Calculated properties

CsThS3 (space group C2/m) by r2SCAN+rVV10 -> quadrupole coupling size (Th) 997 MHz, highest NQR line (Th) 279 MHz